DFT results

Sc2BiO (P4/nmm), gap: HSE06
functional: Meep, on r2SCAN
mask's best-focus shift between two pitches: 10.3 nm
photomask dense-line image contrast: 93.8 %

AuNb2Ta (Cmmm), gap: HSE06
functional: Meep, on r2SCAN
mask's best-focus shift between two pitches: 10.5 nm
photomask dense-line image contrast: 91.4 %

Bi3Ir (Im-3), gap: HSE06
functional: an index that was given by hand
remark: with an index that was given by hand
mask's best-focus shift between two pitches: 9.1 nm
absorber thickness for OD = 3 at λ = 193 nm: 61 nm
photomask dense-line image contrast: 94.9 %
film refractive index at 193 nm: 1.40

C3Hf2OZr2 (R-3m), gap: HSE06
functional: an index that was given by hand
remark: with an index that was given by hand
mask's best-focus shift between two pitches: 5.6 nm
absorber thickness for OD = 3 at λ = 193 nm: 56 nm
photomask dense-line image contrast: 97.3 %
film refractive index at 193 nm: 2.08
extinction coefficient κ of the film at a wavelength of 193 nm: 1.88